* gaseous Mg(OH)2, name: dihydroxomagnesium: binary-encounter-Bethe (BEB) theory on G0W0 levels//ωB97X-D3(BJ) (remark: not checked against measurements) total electron-impact ionization cross section at 12 eV 0.278 Å², total electron-impact ionization cross section at 15 eV 1.18 Å², total electron-impact ionization cross section at 20 eV 2.65 Å², total electron-impact ionization cross section at 30 eV 4.64 Å², total electron-impact ionization cross section at 50 eV 6.40 Å², total electron-impact ionization cross section at 70 eV 6.87 Å²
* gaseous SiMe3(OH), name: hydroxytrimethylsilane: binary-encounter-Bethe (BEB) theory on G0W0 levels//ωB97X-D3(BJ) (remark: not checked against measurements) total electron-impact ionization cross section at 12 eV 0.252 Å², total electron-impact ionization cross section at 15 eV 1.48 Å², total electron-impact ionization cross section at 20 eV 4.95 Å², total electron-impact ionization cross section at 30 eV 9.91 Å², total electron-impact ionization cross section at 50 eV 13.9 Å², total electron-impact ionization cross section at 70 eV 14.7 Å²
* gaseous MgClBr, name: bromochloromagnesium: binary-encounter-Bethe (BEB) theory on G0W0 levels//ωB97X-D3(BJ) (remark: not checked against measurements) total electron-impact ionization cross section at 12 eV 0.306 Å², total electron-impact ionization cross section at 15 eV 2.29 Å², total electron-impact ionization cross section at 20 eV 5.10 Å², total electron-impact ionization cross section at 30 eV 8.31 Å², total electron-impact ionization cross section at 50 eV 10.3 Å², total electron-impact ionization cross section at 70 eV 10.3 Å²
* gaseous VOCl2, name: dichlorooxovanadium: binary-encounter-Bethe (BEB) theory on G0W0 levels//ωB97X-D3(BJ) (remark: not checked against measurements) total electron-impact ionization cross section at 12 eV 0.0319 Å², total electron-impact ionization cross section at 15 eV 1.23 Å², total electron-impact ionization cross section at 20 eV 3.93 Å², total electron-impact ionization cross section at 30 eV 7.49 Å², total electron-impact ionization cross section at 50 eV 10.5 Å², total electron-impact ionization cross section at 70 eV 11.2 Å²
* gaseous SiFClBrI, name: bromochlorofluoroiodosilane: binary-encounter-Bethe (BEB) theory on G0W0 levels//ωB97X-D3(BJ) (remark: not checked against measurements) total electron-impact ionization cross section at 12 eV 0.565 Å², total electron-impact ionization cross section at 15 eV 2.81 Å², total electron-impact ionization cross section at 20 eV 6.60 Å², total electron-impact ionization cross section at 30 eV 11.6 Å², total electron-impact ionization cross section at 50 eV 15.3 Å², total electron-impact ionization cross section at 70 eV 15.8 Å²
* gaseous CoF2(NH2), name: amidodifluorocobalt: binary-encounter-Bethe (BEB) theory on G0W0 levels//ωB97X-D3(BJ) (remark: not checked against measurements) total electron-impact ionization cross section at 12 eV 0.0422 Å², total electron-impact ionization cross section at 15 eV 0.433 Å², total electron-impact ionization cross section at 20 eV 1.87 Å², total electron-impact ionization cross section at 30 eV 4.26 Å², total electron-impact ionization cross section at 50 eV 6.80 Å², total electron-impact ionization cross section at 70 eV 7.83 Å²
* gaseous BCl2(OSiH3), name: dichloro(siloxy)borane: binary-encounter-Bethe (BEB) theory on G0W0 levels//ωB97X-D3(BJ) (remark: not checked against measurements) total electron-impact ionization cross section at 12 eV 0.0220 Å², total electron-impact ionization cross section at 15 eV 1.39 Å², total electron-impact ionization cross section at 20 eV 4.60 Å², total electron-impact ionization cross section at 30 eV 9.23 Å², total electron-impact ionization cross section at 50 eV 12.9 Å², total electron-impact ionization cross section at 70 eV 13.7 Å²
* gaseous TaCl4(NHtBu), name: (tert-butylamido)tetrachlorotantalum: binary-encounter-Bethe (BEB) theory on G0W0 levels//ωB97X-D3(BJ) (remark: not checked against measurements) total electron-impact ionization cross section at 12 eV 0.620 Å², total electron-impact ionization cross section at 15 eV 4.25 Å², total electron-impact ionization cross section at 20 eV 11.9 Å², total electron-impact ionization cross section at 30 eV 22.3 Å², total electron-impact ionization cross section at 50 eV 30.5 Å², total electron-impact ionization cross section at 70 eV 32.0 Å²
* gaseous AlF2(NH2), name: amidodifluoroaluminium: binary-encounter-Bethe (BEB) theory on G0W0 levels//ωB97X-D3(BJ) (remark: not checked against measurements) total electron-impact ionization cross section at 12 eV 0.106 Å², total electron-impact ionization cross section at 15 eV 0.403 Å², total electron-impact ionization cross section at 20 eV 1.70 Å², total electron-impact ionization cross section at 30 eV 3.99 Å², total electron-impact ionization cross section at 50 eV 6.24 Å², total electron-impact ionization cross section at 70 eV 7.02 Å²
* gaseous In(CF3)3, name: tris(trifluoromethyl)indium: binary-encounter-Bethe (BEB) theory on G0W0 levels//ωB97X-D3(BJ) (remark: not checked against measurements) total electron-impact ionization cross section at 12 eV 0.0636 Å², total electron-impact ionization cross section at 15 eV 0.447 Å², total electron-impact ionization cross section at 20 eV 2.39 Å², total electron-impact ionization cross section at 30 eV 7.75 Å², total electron-impact ionization cross section at 50 eV 14.2 Å², total electron-impact ionization cross section at 70 eV 17.0 Å²
* gaseous HfF4(SMe2), name: (dimethyl sulfide)tetrafluorohafnium: binary-encounter-Bethe (BEB) theory on G0W0 levels//ωB97X-D3(BJ) (remark: not checked against measurements) total electron-impact ionization cross section at 12 eV 0.181 Å², total electron-impact ionization cross section at 15 eV 0.890 Å², total electron-impact ionization cross section at 20 eV 4.31 Å², total electron-impact ionization cross section at 30 eV 9.95 Å², total electron-impact ionization cross section at 50 eV 15.3 Å², total electron-impact ionization cross section at 70 eV 17.1 Å²
* gaseous ICl2, name: iodine dichloride: binary-encounter-Bethe (BEB) theory on G0W0 levels//ωB97X-D3(BJ) (remark: not checked against measurements) total electron-impact ionization cross section at 12 eV 0.426 Å², total electron-impact ionization cross section at 15 eV 2.32 Å², total electron-impact ionization cross section at 20 eV 5.51 Å², total electron-impact ionization cross section at 30 eV 9.40 Å², total electron-impact ionization cross section at 50 eV 12.1 Å², total electron-impact ionization cross section at 70 eV 12.3 Å²
* gaseous GeCl4(NMe3), name: tetrachloro(trimethylamine)germanium: binary-encounter-Bethe (BEB) theory on G0W0 levels//ωB97X-D3(BJ) (remark: not checked against measurements) total electron-impact ionization cross section at 12 eV 0.566 Å², total electron-impact ionization cross section at 15 eV 3.78 Å², total electron-impact ionization cross section at 20 eV 10.4 Å², total electron-impact ionization cross section at 30 eV 19.7 Å², total electron-impact ionization cross section at 50 eV 27.0 Å², total electron-impact ionization cross section at 70 eV 28.2 Å²
* gaseous GeBr4, name: germanium tetrabromide: binary-encounter-Bethe (BEB) theory on G0W0 levels//ωB97X-D3(BJ) (remark: not checked against measurements) total electron-impact ionization cross section at 12 eV 0.631 Å², total electron-impact ionization cross section at 15 eV 3.99 Å², total electron-impact ionization cross section at 20 eV 9.20 Å², total electron-impact ionization cross section at 30 eV 15.4 Å², total electron-impact ionization cross section at 50 eV 19.4 Å², total electron-impact ionization cross section at 70 eV 19.6 Å²
* gaseous ScCl3, name: scandium trichloride: binary-encounter-Bethe (BEB) theory on G0W0 levels//ωB97X-D3(BJ) (remark: not checked against measurements) total electron-impact ionization cross section at 12 eV 0.0189 Å², total electron-impact ionization cross section at 15 eV 1.99 Å², total electron-impact ionization cross section at 20 eV 5.49 Å², total electron-impact ionization cross section at 30 eV 9.82 Å², total electron-impact ionization cross section at 50 eV 13.0 Å², total electron-impact ionization cross section at 70 eV 13.6 Å²
* gaseous Ga(SH)3, name: tris(sulfanyl)gallium: binary-encounter-Bethe (BEB) theory on G0W0 levels//ωB97X-D3(BJ) (remark: not checked against measurements) total electron-impact ionization cross section at 12 eV 1.00 Å², total electron-impact ionization cross section at 15 eV 3.28 Å², total electron-impact ionization cross section at 20 eV 7.11 Å², total electron-impact ionization cross section at 30 eV 11.8 Å², total electron-impact ionization cross section at 50 eV 15.0 Å², total electron-impact ionization cross section at 70 eV 15.2 Å²